orthorhombic NbMoTiVSi4 [#25], +2.4% (010) biaxial strain, out-of-plane dimension fixed by PET-MAD-S 1.6 (machine-learned potential) → strain energy 15.92 meV/atom, average of the two in-plane principal stresses (tension taken as positive) 6.661 GPa
hexagonal CsMgCl3 [P63/mmc], -3.6% biaxial strain in the (0001) plane by SevenNet-l3i5 (machine-learned potential) → strain energy 9.256 meV/atom, average of the two in-plane principal stresses (tension taken as positive) -1.517 GPa
orthorhombic Al3PAs2 [#44], ε_[010] = -2%, uniaxial by GFN1-xTB (tight binding) → strain energy 2.471 meV/atom, uniaxial stress (+ tensile, − compressive) -1.872 GPa
monoclinic ordered Ge0.5Si0.5O2 [#5], ε_biax = +0.75% in the (001) plane by GGA-PBE → strain energy 0.153 meV/atom, average of the two in-plane principal stresses (tension taken as positive) 0.533 GPa